Within hybrid DFT (HSE06), carbon at the oxygen position neighboring silicon at the hafnium position in monoclinic HfO₂ (space group P2₁/c, monoclinic) (charge +1, spin 1/2, on the O site with 4 Hf at a mean 2.20 Å, about C1 symmetry, nucleus: O with 1 C at 1.44 Å and 3 Hf at 2.12 to 2.37 Å, 1.44 Å from the atom with the most spin) (remark: this charge is never the stable one) is found to have a ¹⁷O A_iso of -13.5 MHz, an A_dip(¹⁷O) (A∥ = A_iso + 2A_dip) of -19.0 MHz, an electric quadrupole interaction constant eQV_zz/h of O-17 of -7.32 MHz, a η_EFG of 0.35, a Voronoi atomic spin population ρ of 0.106 electrons and a PAW-sphere s spin population of the atom of 0.002 electrons.
Si on Al's site next to a vacancy of O in alpha-Al2O3 (space group R-3c) (charge 0, spin 1/2, about C1 symmetry, nucleus: O with 4 Al at 1.83 to 2.02 Å, 4.35 Å from the atom with the most spin) was studied in PBEsol on HSE06 geometries (remark: this charge is never the stable one), where its ¹⁷O A_iso equals -79.4 MHz, its A_dip(¹⁷O) (A∥ = A_iso + 2A_dip) equals -7.02 MHz, its electric quadrupole interaction constant eQV_zz/h of O-17 equals 2.21 MHz and its Voronoi atomic spin population ρ equals 0.053 electrons.
Within DD-PBE0 on HSE06 geometries, fluorine at the oxygen position neighboring tin at the silicon position in quartz (SiO₂) (space group P3₂21, trigonal) (charge 0, spin 1/2, about C1 symmetry, nucleus: O with 1 Si at 1.61 Å and 1 Sn at 1.96 Å, 1.96 Å from the atom with the most spin) is found to have a ¹⁷O A_iso of -53.3 MHz, an A_dip(¹⁷O) (A∥ = A_iso + 2A_dip) of -19.3 MHz, an electric quadrupole interaction constant eQV_zz/h of O-17 of -4.53 MHz and a Voronoi atomic spin population ρ of 0.108 electrons.